BaCaCuIn (No. 160)
functional: PET-OMat-S (machine-learned potential)
V/N: 35.4 Å^3/atom

TiCo₂Al₂ (No. 139), 2 GPa
functional: optB86b-vdW
V/N: 13.0 Å^3/atom

TaVPt₆ (No. 65), under biaxial strain of +2.4% in the (001) plane
functional: DFT-LDA
V/N: 15.2 Å^3/atom

Be3Mg5S6Se2 (P3m1)
functional: MACE-MPA-0 (machine-learned potential)
V/N: 20.7 Å^3/atom

AgZn₂Ga (No. 160)
functional: HISS
V/N: 16.3 Å^3/atom

AuNO₂F₆ (No. 10)
functional: rVV10
V/N: 13.1 Å^3/atom

BaCu₂GeSe₄ (No. 23), under biaxial strain of -0.75% in the (001) plane
functional: PET-MAD-S 1.6+D3(BJ) (machine-learned potential)
V/N: 25.0 Å^3/atom

BaMgTe₂ (No. 63)
functional: GGA-PBEsol
V/N: 35.6 Å^3/atom